MoCl$_{4}$ adsorbed on Cl-precovered Mo(110) with 8.0 Cl atoms per nm², 1.12 nm² cell by RPBE//rev-vdW-DF2 (remark: the same calculation in rev-vdW-DF2 missed its lab check on clean surfaces; the layer rearranges into a higher form than its reference, and a lower one may exist; an adsorbed state may be short-lived; it may split as it lands) -> change in adsorption energy from the clean surface (positive if weaker) 5.97 eV